Computed values

With GW (G₀W₀@PBE), we obtain for B2 IrAl (space group Pm-3m) ((111)-plane biaxial strain: -0.75%) a DOS near EF (about ±0.2 eV) of 0.237 states/eV per atom.